Simulation summary

Within r2SCAN+rVV10, HfZnBa2S5 [Cmc21] is found to have a specific heat cv at 298 K of 0.307 J/g·K.

Within r2SCAN, Mg2Li2Si4O11 [P-1] is found to have a highest lattice vibrational frequency of 1176 cm-1, a maximum ωLO(Γ) of 1176 cm-1, an average phonon wavenumber of 492 cm-1, a Debye temp. (from avg. phonon frequency) of 943 K, a width of the widest forbidden frequency range between phonon bands of 114 cm-1 and a ZPVE of 91.4 meV/atom.